First-principles data

Within SevenNet-0 (machine-learned potential), HfTe6TiZr in P3m1 (remark: doubtful: it includes the strain energy of another functional's geometry) is found to have a formation energy of -0.82 eV/atom.

Cs2KRbTe2 in P-4m2 was studied in r2SCAN meta-GGA, where its formation energy equals -1.21 eV/atom.

Within AM05, Cu4Zn2SiGeS8 in Pm (remark: doubtful: it includes the strain energy of another functional's geometry) is found to have a formation energy of -0.46 eV/atom.

Within DFT-LDA, BCuPt2 in P-3m1 is found to have a formation energy of -0.07 eV/atom.

Within r2SCAN meta-GGA, Li2NaO6V3 in Cm is found to have a formation energy of -2.47 eV/atom.

Within r2SCAN meta-GGA, AgSnTiZn in P4mm is found to have a formation energy of -0.06 eV/atom.

Within PBEsol+D3(BJ), HgSe2Te3Zn4 in R3m (remark: doubtful: it includes the strain energy of another functional's geometry) is found to have a formation energy of -0.31 eV/atom.

Within SevenNet-0 (machine-learned potential), FOSr in C2/m is found to have a formation energy of -2.91 eV/atom.

Within r2SCAN+D3(BJ)-ATM, ClCs2HO in P21/m is found to have a formation energy of -1.78 eV/atom.

Within r2SCAN+rVV10, SnGe5 in P-4m2 is found to have a formation energy of 0.04 eV/atom.

C3V5W in P3m1 was studied in HSE06 hybrid DFT, where its formation energy equals -0.55 eV/atom.

AsBa4BrSe2 in P2/m was studied in r2SCAN meta-GGA, where its formation energy equals -2.14 eV/atom.

Within DFT (PBEsol), YPtP in P-6m2 is found to have a formation energy of -1.42 eV/atom.

Within DFT (PBEsol), CdMgMoO6Sr in F-43m is found to have a formation energy of -2.15 eV/atom.

CTiZr in C2/m was studied in r2SCAN+SOC, where its formation energy equals -0.75 eV/atom.

Within vdW-DF-cx, Hg3Se4Zn in I-42m is found to have a formation energy of -0.33 eV/atom.

BeCd3Te4 in P3m1 was studied in r2SCAN meta-GGA, where its formation energy equals -0.47 eV/atom.

Within RPA@r2SCAN, scandium aluminate in P21/m is found to have a formation energy of -3.60 eV/atom.

Ga2InN4Sc in Cm was studied in PET-OMat-S (machine-learned potential), where its formation energy equals -0.39 eV/atom.

Within DFT-LDA, Au2CuNi in Pmmm (remark: doubtful: it includes the strain energy of another functional's geometry) is found to have a formation energy of 0.04 eV/atom.

NaBe4Sb3 in R-3m was studied in MS1, where its formation energy equals 0.12 eV/atom.

Mo3Ni in Cmmm was studied in r2SCAN meta-GGA, where its formation energy equals 0.07 eV/atom.

TaTiW2 in F-43m was studied in DFT-LDA, where its formation energy equals -0.06 eV/atom.

Within PET-MAD-S 1.6 (machine-learned potential), AsB3GaSb3 in Pmm2 is found to have a formation energy of 0.17 eV/atom.